Relaxed structures from a DFT study of these cases:
- solid Fe(tBu-dad)2; molecular crystal
- gaseous Fe(tBu-dad)2

They can include metastable forms, forms that only their symmetry keeps from distorting, and reference structures, such as a clean host or a free molecule. Many lattices were held, and may come from another functional.

The crystal (FeC20H40N4, net moment 8 μB), relaxed in rev-vdW-DF2 with the lattice free:
{"group": "Pnma", "cell": {"a": 17.905, "b": 13.42, "c": 9.122}, "sites": [["C", "4c", 0.0524, 0.75, 0.5512], ["C", "4c", 0.1311, 0.75, 0.6166], ["C", "4c", 0.1746, 0.25, 0.6453], ["C", "4c", 0.1908, 0.25, 0.9121], ["C", "4c", 0.2246, 0.25, 0.5093], ["C", "4c", 0.2393, 0.25, 0.0296], ["C", "8d", 0.0421, 0.5004, 0.2733], ["C", "8d", 0.0576, 0.6985, 0.1167], ["C", "8d", 0.1145, 0.5435, 0.2084], ["C", "8d", 0.1254, 0.1561, 0.6446], ["C", "8d", 0.1273, 0.5013, 0.0537], ["C", "8d", 0.1409, 0.6561, 0.7111], ["C", "8d", 0.1802, 0.5136, 0.3064], ["Fe", "4c", 0.1721, 0.75, 0.2914], ["H", "4c", 0.0107, 0.75, 0.6402], ["H", "4c", 0.1301, 0.25, 0.9252], ["H", "4c", 0.1897, 0.25, 0.4095], ["H", "4c", 0.22, 0.25, 0.1434], ["H", "8d", 0.0071, 0.0209, 0.7925], ["H", "8d", 0.0183, 0.6549, 0.0508], ["H", "8d", 0.0332, 0.5278, 0.3859], ["H", "8d", 0.0435, 0.6838, 0.4821], ["H", "8d", 0.0452, 0.0817, 0.2771], ["H", "8d", 0.0806, 0.519, 0.9797], ["H", "8d", 0.0865, 0.1557, 0.738], ["H", "8d", 0.0918, 0.1529, 0.5434], ["H", "8d", 0.1012, 0.6574, 0.8035], ["H", "8d", 0.1303, 0.5885, 0.6456], ["H", "8d", 0.1335, 0.0804, 0.058], ["H", "8d", 0.1603, 0.0886, 0.6499], ["H", "8d", 0.1738, 0.5444, 0.4176], ["H", "8d", 0.1789, 0.532, 0.0055], ["H", "8d", 0.1833, 0.0683, 0.3143], ["H", "8d", 0.1976, 0.6508, 0.7571], ["H", "8d", 0.2333, 0.5415, 0.2615], ["H", "8d", 0.2392, 0.6837, 0.0076], ["N", "4c", 0.1864, 0.75, 0.495], ["N", "4c", 0.2234, 0.25, 0.7767], ["N", "8d", 0.1104, 0.654, 0.2031]]}

A free molecule (20 C, 1 Fe, 40 H and 4 N atoms, net moment 2 μB), relaxed in rev-vdW-DF2:
65
pbc="F F F"
H -1.423 3.325 0.954
H 0.615 3.652 -0.524
H -0.459 -3.47 -1.401
H 1.04 -3.528 0.654
H -1.162 1.136 3.631
H -2.92 1.366 3.835
H -1.931 2.655 3.103
H -3.759 1.099 0.16
H -4.459 1.305 1.788
H -3.521 2.626 1.05
H -3.346 -0.791 2.59
H -2.664 -1.043 0.955
H -1.587 -1.031 2.365
H 1.878 -0.315 -2.338
H 2.883 -0.314 -0.876
H 3.552 0.316 -2.411
H 2.91 3.432 -0.406
H 4.147 2.5 -1.288
H 3.494 1.884 0.255
H 1.457 3.424 -2.559
H 2.691 2.453 -3.395
H 1.01 1.864 -3.297
H -2.437 0.635 -1.694
H -1.01 0.864 -2.729
H -2.567 0.37 -3.458
H -1.431 -1.601 -4.541
H -0.52 -2.781 -3.564
H 0.126 -1.136 -3.799
H -3.499 -1.933 -3.041
H -2.605 -3.115 -2.052
H -3.352 -1.694 -1.278
H 0.861 0.487 2.818
H 2.49 0.112 3.46
H 2.285 0.715 1.787
H 3.588 -1.292 0.938
H 3.774 -1.874 2.614
H 3.087 -2.947 1.37
H 0.997 -3.282 2.885
H 1.739 -2.2 4.089
H 0.106 -1.851 3.462
C -0.825 2.483 0.598
C 0.284 2.661 -0.206
C -0.199 -2.568 -0.843
C 0.613 -2.598 0.271
N -1.141 1.192 0.905
N 0.929 1.524 -0.596
N -0.66 -1.335 -1.206
N 0.852 -1.393 0.867
C -2.066 1.565 3.17
C -3.586 1.533 1.157
C -2.489 -0.572 1.934
C 2.646 0.252 -1.788
C 3.236 2.416 -0.674
C 1.802 2.397 -2.748
C -1.911 0.25 -2.581
C -0.796 -1.719 -3.648
C -2.824 -2.044 -2.178
C 1.848 0.072 2.565
C 3.124 -1.906 1.725
C 1.103 -2.231 3.191
C -2.311 0.941 1.785
C 2.142 1.655 -1.443
C -1.54 -1.224 -2.395
C 1.723 -1.372 2.073
Fe -0.033 0.001 -0.046

A free molecule (20 C, 1 Fe, 40 H and 4 N atoms, net moment 2 μB), relaxed in rev-vdW-DF2:
65
pbc="F F F"
H 2.713 1.241 2.304
H 1.124 -0.312 3.544
H -1.137 -1.244 -3.33
H -2.566 0.739 -2.637
H 4.331 1.014 0.566
H 4.551 1.776 -1.032
H 3.781 0.169 -0.904
H 2.548 2.592 -2.341
H 1.735 1.007 -2.187
H 0.903 2.483 -1.649
H 3.229 3.872 -0.296
H 1.627 3.669 0.466
H 3.101 3.16 1.329
H -2.344 0.041 3.004
H -1.1 -0.317 4.229
H -2.463 -1.441 3.989
H 0.406 -3.244 2.336
H -0.928 -3.421 3.508
H 0.453 -2.365 3.885
H -1.387 -2.7 0.616
H -2.678 -2.742 1.852
H -2.442 -1.29 0.831
H 2.302 -1.737 -0.35
H 1.113 -2.907 0.257
H 2.385 -3.447 -0.877
H 0.562 -4.419 -2.307
H -0.713 -3.391 -3.001
H -0.733 -3.774 -1.262
H 2.297 -2.825 -3.305
H 1.041 -1.716 -3.913
H 2.311 -1.108 -2.818
H -0.693 2.925 0.828
H -2.324 3.341 1.434
H -1.617 1.73 1.762
H -4.387 2.331 0.371
H -4.223 1.102 -0.911
H -3.743 0.712 0.761
H -2.902 4.01 -0.906
H -1.333 3.465 -1.56
H -2.857 2.846 -2.248
C 1.868 0.756 1.811
C 1.009 -0.09 2.481
C -1.011 -0.748 -2.364
C -1.784 0.333 -1.99
N 1.589 0.955 0.489
N -0.003 -0.625 1.735
N -0.066 -1.148 -1.464
N -1.501 0.873 -0.77
C 3.872 1.156 -0.424
C 1.884 1.986 -1.706
C 2.62 3.211 0.342
C -1.762 -0.766 3.473
C -0.208 -2.709 3.076
C -1.926 -2.102 1.365
C 1.704 -2.619 -0.624
C -0.079 -3.544 -2.116
C 1.659 -1.968 -3.038
C -1.704 2.532 1.014
C -3.757 1.507 0
C -2.358 3.145 -1.315
C 2.49 1.823 -0.309
C -0.96 -1.541 2.411
C 0.791 -2.31 -1.813
C -2.329 2.005 -0.281
Fe 0.02 0.063 -0.021
